Relaxed structures from a DFT study of Os on W's site at the 1/2⟨111⟩ edge dislocation in W (Im-3m)

They can include metastable forms and reference structures, such as a clean host or a free molecule. Learned potentials proposed many of the starting structures, and made any amorphous part.

The defect in the dipole's cell (OsW608), relaxed in PBEsol with the first 428 atoms held:
609
Lattice="39.8148 0 0 0.4843 31.2347 -2.5757 0 0 7.7272" pbc="T T T"
W 19.298 15.622 -1.289
W 0.711 15.689 -1.291
W 3.355 15.82 -1.294
W 16.659 15.759 -1.286
W 6.01 15.929 -1.294
W 14.012 15.882 -1.284
W 8.679 15.984 -1.291
W 11.351 15.967 -1.287
W 0.592 20.234 -1.29
W 3.272 20.339 -1.292
W 16.762 20.297 -1.286
W 5.967 20.417 -1.292
W 11.377 20.444 -1.288
W 14.076 20.389 -1.286
W 8.672 20.455 -1.29
W 0.388 24.712 -1.285
W 3.152 24.807 -1.289
W 16.925 24.777 -1.291
W 5.909 24.88 -1.291
W 8.663 24.918 -1.29
W 11.415 24.911 -1.289
W 14.168 24.861 -1.289
W 19.92 29.047 -1.291
W 40.011 29.091 -1.287
W 3.028 29.21 -1.289
W 17.08 29.177 -1.29
W 5.849 29.31 -1.29
W 14.257 29.289 -1.29
W 8.653 29.368 -1.291
W 11.45 29.361 -1.29
W 5.374 9.097 -0.057
W 7.901 9.272 -0.063
W 0.574 0.068 -0.001
W 17.627 0.074 -0.002
W 3.426 0.197 -0.001
W 14.772 0.211 -0.003
W 6.273 0.311 -0.003
W 11.928 0.324 0
W 9.102 0.365 -0.002
W 26.237 4.12 -0.001
W 29.012 4.095 0
W 31.789 4.123 0.001
W 23.455 4.192 0
W 34.573 4.195 0
W 20.657 4.295 0.002
W 37.372 4.295 -0.003
W 0.37 4.408 -0.006
W 17.84 4.415 0.005
W 3.21 4.536 -0.01
W 14.991 4.553 0.006
W 6.105 4.687 -0.01
W 12.079 4.715 -0.001
W 9.093 4.819 0
W 23.569 8.638 -0.002
W 26.292 8.576 -0.002
W 29.019 8.553 -0.001
W 31.748 8.574 0.001
W 34.474 8.634 0.002
W 20.855 8.729 0.001
W 37.193 8.722 -0.002
W 18.154 8.838 0.008
W 39.901 8.827 -0.008
W 2.76 8.949 -0.023
W 15.489 8.968 0.026
W 10.375 9.293 0.041
W 37.052 13.234 0.002
W 21.007 13.252 -0.003
W 18.364 13.384 -0.001
W 39.701 13.363 0
W 2.523 13.502 -0.004
W 15.731 13.528 0.002
W 5.157 13.643 -0.005
W 7.801 13.742 -0.004
W 13.098 13.666 0.002
W 10.452 13.753 0
W 18.472 17.949 0.001
W 39.592 17.923 -0.003
W 2.43 18.047 -0.005
W 5.097 18.148 -0.005
W 15.82 18.071 0.002
W 7.779 18.21 -0.003
W 10.468 18.217 0
W 13.151 18.166 0.002
W 2.308 22.552 -0.002
W 5.031 22.632 -0.004
W 15.933 22.578 -0.001
W 7.758 22.681 -0.003
W 10.486 22.687 -0.001
W 13.212 22.651 0
W 18.875 26.91 -0.005
W 39.164 26.873 0.003
W 2.158 26.983 0
W 16.072 27.02 -0.002
W 4.952 27.076 -0.002
W 7.733 27.134 -0.003
W 10.508 27.145 -0.002
W 13.285 27.104 -0.001
W 21.919 31.124 0
W 36.119 31.087 -0.002
W 38.972 31.217 -0.001
W 12.895 9.13 0.063
W 7.845 6.914 1.249
W 25.276 1.925 1.288
W 28.078 1.872 1.288
W 30.875 1.887 1.288
W 22.458 2.027 1.288
W 33.685 1.962 1.288
W 36.509 2.071 1.286
W 19.623 2.152 1.289
W 39.346 2.193 1.285
W 2.385 2.325 1.284
W 16.77 2.29 1.288
W 13.895 2.44 1.286
W 5.261 2.468 1.286
W 8.141 2.579 1.282
W 11.014 2.568 1.288
W 28.098 6.325 1.287
W 30.85 6.332 1.288
W 22.591 6.436 1.289
W 25.346 6.362 1.287
W 33.605 6.383 1.288
W 19.829 6.534 1.292
W 36.365 6.465 1.286
W 17.058 6.646 1.3
W 39.13 6.564 1.281
W 2.091 6.674 1.271
W 4.908 6.789 1.259
W 14.248 6.765 1.31
W 11.331 6.902 1.325
W 25.418 10.831 1.284
W 28.12 10.79 1.286
W 30.826 10.796 1.288
W 33.528 10.847 1.29
W 22.728 10.913 1.284
W 36.219 10.936 1.29
W 20.054 11.022 1.287
W 38.894 11.047 1.287
W 17.401 11.149 1.293
W 1.731 11.175 1.279
W 4.355 11.326 1.27
W 14.775 11.3 1.302
W 6.958 11.479 1.267
W 9.565 11.543 1.288
W 12.173 11.461 1.306
W 38.766 15.598 1.287
W 1.592 15.734 1.284
W 17.539 15.714 1.289
W 14.896 15.844 1.292
W 4.239 15.86 1.281
W 12.24 15.945 1.29
W 6.899 15.955 1.283
W 9.57 15.986 1.287
W 1.483 20.271 1.284
W 17.653 20.261 1.288
W 4.169 20.369 1.283
W 6.868 20.435 1.285
W 12.278 20.431 1.289
W 14.973 20.361 1.29
W 9.574 20.457 1.287
W 1.309 24.746 1.289
W 17.845 24.745 1.283
W 4.072 24.835 1.286
W 15.086 24.836 1.286
W 6.828 24.898 1.285
W 9.58 24.921 1.286
W 12.332 24.899 1.287
W 38.115 29.006 1.289
W 1.141 29.131 1.288
W 18.025 29.135 1.285
W 3.97 29.246 1.286
W 6.786 29.336 1.285
W 12.383 29.343 1.285
W 15.196 29.255 1.286
W 9.586 29.374 1.285
W 3.644 8.994 2.544
W 6.228 9.16 2.504
W 8.746 9.3 2.54
W 18.579 0.028 2.575
W 1.525 0.112 2.575
W 4.377 0.238 2.574
W 15.724 0.166 2.573
W 7.218 0.338 2.571
W 12.874 0.291 2.574
W 10.042 0.362 2.574
W 27.163 4.106 2.575
W 29.937 4.099 2.576
W 32.716 4.143 2.576
W 24.384 4.164 2.575
W 35.505 4.226 2.575
W 21.591 4.258 2.577
W 38.308 4.331 2.572
W 1.313 4.449 2.568
W 18.781 4.373 2.579
W 15.946 4.505 2.583
W 4.167 4.583 2.566
W 7.089 4.737 2.574
W 13.058 4.661 2.581
W 10.076 4.81 2.566
W 24.476 8.614 2.573
W 27.2 8.563 2.574
W 29.928 8.555 2.576
W 32.656 8.59 2.577
W 21.758 8.696 2.575
W 35.381 8.661 2.577
W 19.052 8.8 2.581
W 38.098 8.755 2.572
W 0.982 8.865 2.564
W 16.375 8.921 2.593
W 13.754 9.07 2.625
W 11.222 9.255 2.642
W 21.891 13.211 2.572
W 19.244 13.339 2.574
W 37.936 13.276 2.577
W 0.766 13.408 2.574
W 16.608 13.479 2.577
W 3.401 13.55 2.571
W 13.976 13.623 2.578
W 6.037 13.683 2.571
W 11.336 13.732 2.577
W 8.685 13.758 2.573
W 0.66 17.966 2.572
W 16.705 18.033 2.577
W 3.317 18.084 2.57
W 14.043 18.138 2.578
W 5.99 18.174 2.571
W 8.675 18.219 2.573
W 11.364 18.205 2.576
W 0.498 22.487 2.577
W 16.838 22.548 2.574
W 3.215 22.581 2.572
W 14.12 22.63 2.576
W 5.939 22.653 2.572
W 8.667 22.688 2.573
W 11.395 22.68 2.575
W 40.102 26.911 2.577
W 3.09 27.016 2.574
W 17.005 26.986 2.572
W 5.88 27.1 2.573
W 8.658 27.144 2.573
W 11.433 27.137 2.574
W 14.212 27.08 2.574
W 22.871 31.078 2.576
W 37.07 31.13 2.574
W 20.015 31.216 2.575
W 3.022 6.712 3.841
W 5.87 6.835 3.829
W 5.223 11.382 3.842
W 7.826 11.514 3.846
W 26.212 1.9 3.864
W 29.01 1.869 3.864
W 31.81 1.906 3.864
W 23.399 1.989 3.863
W 34.625 1.996 3.863
W 20.57 2.109 3.864
W 37.454 2.111 3.861
W 0.48 2.236 3.86
W 17.724 2.243 3.864
W 3.342 2.372 3.86
W 14.856 2.39 3.862
W 6.223 2.512 3.862
W 11.973 2.532 3.86
W 9.099 2.584 3.859
W 26.263 6.345 3.862
W 29.015 6.322 3.863
W 31.768 6.345 3.864
W 23.51 6.408 3.863
W 34.524 6.407 3.863
W 20.75 6.499 3.866
W 37.286 6.497 3.86
W 0.238 6.599 3.854
W 17.984 6.607 3.872
W 15.193 6.724 3.884
W 8.96 6.919 3.85
W 12.319 6.864 3.899
W 26.318 10.813 3.861
W 29.022 10.786 3.862
W 31.728 10.808 3.864
W 23.624 10.882 3.859
W 34.427 10.874 3.866
W 20.943 10.983 3.861
W 37.113 10.971 3.865
W 18.283 11.105 3.866
W 39.78 11.088 3.86
W 2.609 11.222 3.852
W 15.648 11.246 3.874
W 13.041 11.413 3.883
W 10.437 11.53 3.874
W 39.646 15.643 3.862
W 18.419 15.668 3.863
W 2.473 15.778 3.858
W 15.778 15.802 3.867
W 5.124 15.897 3.857
W 13.127 15.916 3.867
W 7.788 15.974 3.86
W 10.46 15.981 3.864
W 2.377 20.306 3.859
W 15.868 20.331 3.865
W 5.068 20.395 3.859
W 7.77 20.447 3.861
W 13.178 20.412 3.865
W 10.476 20.453 3.863
W 2.231 24.778 3.863
W 16.005 24.808 3.861
W 4.99 24.859 3.861
W 7.746 24.911 3.861
W 10.498 24.919 3.862
W 13.25 24.882 3.862
W 39.063 29.049 3.864
W 18.971 29.092 3.86
W 2.086 29.171 3.863
W 16.137 29.217 3.861
W 4.91 29.28 3.861
W 13.319 29.319 3.861
W 7.72 29.356 3.861
W 10.518 29.371 3.861
W 16.676 0.12 5.149
W 5.325 0.277 5.149
W 13.822 0.253 5.149
W 8.161 0.356 5.148
W 36.438 4.259 5.149
W 39.246 4.369 5.146
W 2.259 4.491 5.142
W 5.133 4.634 5.141
W 11.078 4.768 5.137
W 25.384 8.593 5.149
W 39.001 8.79 5.146
W 1.873 8.905 5.135
W 4.513 9.043 5.108
W 7.064 9.223 5.073
W 20.125 13.295 5.148
W 1.645 13.455 5.149
W 4.278 13.598 5.146
W 6.918 13.717 5.147
W 1.544 18.008 5.147
W 4.206 18.118 5.146
W 6.884 18.195 5.147
W 17.742 22.515 5.148
W 4.122 22.608 5.147
W 6.848 22.669 5.148
W 17.939 26.949 5.147
W 6.806 27.119 5.148
W 9.583 27.148 5.149
W 15.141 27.052 5.149
W 39.438 0.025 5.15
W 2.475 0.155 5.151
W 10.984 0.347 5.151
W 25.311 4.14 5.151
W 28.088 4.098 5.151
W 30.863 4.108 5.152
W 22.524 4.224 5.152
W 33.644 4.167 5.151
W 19.72 4.334 5.154
W 16.896 4.459 5.158
W 14.028 4.606 5.156
W 8.095 4.783 5.159
W 28.11 8.556 5.15
W 30.838 8.562 5.152
W 33.565 8.611 5.153
W 22.663 8.666 5.15
W 36.287 8.69 5.151
W 19.952 8.763 5.154
W 17.263 8.878 5.163
W 14.616 9.017 5.187
W 12.057 9.2 5.225
W 9.556 9.3 5.156
W 36.167 13.195 5.154
W 38.819 13.319 5.152
W 17.486 13.431 5.151
W 14.854 13.577 5.154
W 12.218 13.703 5.154
W 9.568 13.762 5.15
W 17.589 17.992 5.153
W 14.932 18.106 5.154
W 9.572 18.221 5.15
W 12.259 18.189 5.153
W 1.403 22.52 5.151
W 15.027 22.606 5.151
W 9.577 22.69 5.15
W 12.304 22.668 5.151
W 1.223 26.947 5.152
W 4.022 27.047 5.15
W 12.358 27.123 5.15
W 35.168 31.045 5.15
W 20.968 31.17 5.151
W 38.021 31.173 5.15
W 27.145 1.883 6.44
W 29.943 1.875 6.44
W 32.746 1.932 6.439
W 24.338 1.955 6.439
W 35.567 2.032 6.438
W 21.515 2.067 6.44
W 18.675 2.197 6.44
W 38.399 2.151 6.436
W 1.431 2.28 6.436
W 15.814 2.339 6.439
W 4.301 2.42 6.437
W 12.933 2.49 6.436
W 7.182 2.55 6.436
W 10.057 2.582 6.439
W 27.181 6.332 6.438
W 29.933 6.325 6.439
W 24.428 6.383 6.439
W 32.686 6.362 6.44
W 35.444 6.435 6.438
W 21.671 6.467 6.441
W 38.208 6.53 6.435
W 1.163 6.636 6.426
W 18.907 6.569 6.446
W 3.961 6.749 6.413
W 6.849 6.882 6.393
W 27.219 10.799 6.437
W 29.924 10.788 6.439
W 32.629 10.825 6.441
W 21.835 10.947 6.436
W 24.52 10.855 6.435
W 35.324 10.903 6.442
W 38.005 11.008 6.439
W 0.849 11.131 6.433
W 19.167 11.063 6.44
W 16.523 11.196 6.447
W 3.483 11.273 6.424
W 6.089 11.435 6.417
W 8.694 11.537 6.429
W 16.128 6.685 6.456
W 13.293 6.811 6.466
W 10.273 6.922 6.451
W 13.906 11.357 6.457
W 11.304 11.501 6.455
W 27.293 19.747 -1.302
W 29.898 19.707 -1.283
W 32.502 19.818 -1.262
W 24.693 19.896 -1.307
W 22.075 20.049 -1.298
W 35.11 19.974 -1.274
W 37.746 20.112 -1.283
W 19.43 20.181 -1.29
W 28.316 24.264 -1.284
W 25.297 24.436 -1.319
W 34.642 24.495 -1.265
W 22.466 24.56 -1.306
W 37.435 24.606 -1.277
W 19.689 24.674 -1.297
W 28.542 28.649 -1.289
W 25.666 28.749 -1.287
W 31.41 28.687 -1.286
W 34.295 28.824 -1.288
W 22.782 28.905 -1.289
W 37.165 28.963 -1.286
W 31.783 24.364 -1.246
W 26.555 22.066 -0.078
W 29.024 13.023 -0.001
W 31.712 13.049 0.002
W 23.664 13.138 -0.004
W 26.338 13.056 -0.005
W 34.39 13.125 0.003
W 26.38 17.544 -0.002
W 29.027 17.485 -0.001
W 31.677 17.531 0.001
W 34.316 17.649 0.003
W 23.743 17.669 -0.005
W 21.112 17.814 -0.002
W 36.95 17.789 0.001
Os 29.032 21.869 -0.004
W 23.984 22.231 -0.039
W 34.073 22.206 0.042
W 36.718 22.338 0.015
W 21.336 22.367 -0.014
W 18.644 22.48 -0.005
W 39.41 22.451 0.004
W 27.527 26.449 0.012
W 30.503 26.437 -0.01
W 24.567 26.64 -0.008
W 33.468 26.614 0.01
W 21.7 26.785 -0.008
W 36.338 26.752 0.008
W 27.613 30.892 -0.002
W 30.433 30.883 0.002
W 24.775 30.989 0
W 33.268 30.964 0.001
W 31.506 22.046 0.079
W 25.468 15.326 1.282
W 28.136 15.262 1.285
W 30.808 15.271 1.289
W 33.472 15.349 1.293
W 22.818 15.443 1.283
W 36.122 15.466 1.291
W 20.178 15.576 1.285
W 28.16 19.715 1.28
W 30.766 19.735 1.3
W 25.557 19.837 1.261
W 33.366 19.873 1.307
W 22.949 20 1.275
W 35.984 20.023 1.298
W 20.314 20.14 1.283
W 38.629 20.154 1.289
W 29.688 24.263 1.287
W 26.25 24.379 1.25
W 32.737 24.415 1.322
W 23.399 24.521 1.267
W 35.576 24.532 1.308
W 20.611 24.638 1.277
W 38.358 24.642 1.296
W 29.496 28.646 1.291
W 26.628 28.703 1.288
W 32.371 28.728 1.287
W 23.741 28.854 1.287
W 35.255 28.872 1.289
W 20.871 29.001 1.285
W 27.378 21.99 2.482
W 24.846 22.175 2.523
W 27.232 13.037 2.572
W 29.921 13.026 2.576
W 24.554 13.107 2.571
W 32.606 13.069 2.578
W 35.278 13.16 2.579
W 27.256 17.504 2.576
W 29.909 17.491 2.574
W 24.619 17.624 2.57
W 32.557 17.566 2.576
W 35.193 17.696 2.579
W 21.989 17.766 2.572
W 37.829 17.834 2.575
W 19.353 17.905 2.576
W 29.847 21.933 2.626
W 32.357 22.09 2.642
W 22.221 22.324 2.556
W 34.949 22.252 2.606
W 19.545 22.444 2.569
W 37.612 22.377 2.586
W 28.529 26.403 2.579
W 31.504 26.498 2.575
W 25.539 26.581 2.57
W 22.65 26.74 2.567
W 34.433 26.663 2.585
W 37.284 26.794 2.582
W 19.814 26.871 2.57
W 25.723 30.949 2.574
W 28.553 30.876 2.576
W 31.375 30.901 2.579
W 34.217 31.003 2.576
W 26.426 19.788 3.838
W 23.823 19.946 3.846
W 27.258 24.326 3.826
W 24.345 24.479 3.841
W 21.537 24.599 3.849
W 26.357 15.301 3.859
W 29.026 15.252 3.863
W 31.697 15.292 3.866
W 23.701 15.402 3.859
W 34.357 15.385 3.867
W 21.058 15.531 3.86
W 37.004 15.51 3.865
W 29.029 19.697 3.862
W 31.632 19.773 3.888
W 34.237 19.922 3.881
W 21.196 20.095 3.856
W 36.863 20.069 3.87
W 18.543 20.222 3.863
W 39.516 20.195 3.863
W 30.768 24.315 3.904
W 33.694 24.456 3.889
W 36.507 24.569 3.88
W 18.766 24.71 3.857
W 39.281 24.678 3.869
W 27.587 28.664 3.861
W 30.451 28.654 3.869
W 24.705 28.8 3.864
W 33.332 28.774 3.863
W 36.211 28.919 3.865
W 21.826 28.954 3.862
W 28.128 13.028 5.149
W 25.445 13.078 5.147
W 22.777 13.174 5.147
W 30.799 17.495 5.15
W 25.5 17.582 5.15
W 22.867 17.718 5.147
W 28.216 21.94 5.096
W 25.705 22.115 5.088
W 23.107 22.278 5.123
W 20.442 22.406 5.142
W 23.604 26.692 5.143
W 20.755 26.829 5.144
W 26.67 30.916 5.149
W 30.818 13.033 5.153
W 33.498 13.097 5.154
W 28.145 17.495 5.151
W 33.438 17.605 5.155
W 36.072 17.742 5.154
W 20.233 17.86 5.151
W 38.71 17.879 5.15
W 30.684 21.976 5.242
W 33.213 22.151 5.207
W 35.833 22.295 5.172
W 38.509 22.415 5.158
W 29.501 26.398 5.152
W 26.527 26.516 5.153
W 32.494 26.559 5.158
W 35.388 26.709 5.161
W 38.226 26.835 5.156
W 29.493 30.872 5.152
W 32.32 30.929 5.154
W 23.825 31.032 5.152
W 27.245 15.277 6.436
W 29.917 15.259 6.44
W 32.587 15.315 6.444
W 24.584 15.363 6.433
W 35.24 15.425 6.443
W 21.937 15.486 6.435
W 37.885 15.554 6.44
